Calculated properties

Q: What does r2SCAN and r2SCAN+rVV10 give for MgHgTe2 in P-4m2?
A: The ω_LO,max is 277 cm-1.

Task: estimate the DFT-r2SCAN result for X2-lutetium monosilicate.
Answer: ω_LO,max 1054 cm-1

Task: estimate the r2SCAN+U and HSE06 result for CrCaF₅ in P2₁/c.
Answer: ω_LO,max 694 cm-1

Task: estimate the DFT-r2SCAN result for NbIrBa₂O₆ in Fm3̄m.
Answer: ω_LO,max 701 cm-1

Q: What does DFT-r2SCAN give for ZrSr₂O₄ in Pbam?
A: The ω_LO,max is 629 cm-1.

Q: What does DFT-r2SCAN give for Al₃LiCs₂F₁₂ in R3̄m?
A: The ω_LO,max is 785 cm-1.

Task: estimate the r2SCAN+U and HSE06 result for CoMgY₂O₆ in P2₁/c.
Answer: ω_LO,max 716 cm-1

Q: What does DFT-r2SCAN give for lithium orthogermanate in Cmcm?
A: The ω_LO,max is 843 cm-1.

Q: What does DFT-r2SCAN give for zirconium oxide sulfide in P2₁3?
A: The ω_LO,max is 626 cm-1.

Task: estimate the r2SCAN+U and HSE06 result for Mn₂MgGe₄O₁₂ in C2.
Answer: ω_LO,max 963 cm-1

Q: What does DFT-r2SCAN give for SrTiV2O8 in C2/m?
A: The ω_LO,max is 996 cm-1.

Q: What does DFT-r2SCAN give for Mg3WO6 in R-3?
A: The ω_LO,max is 818 cm-1.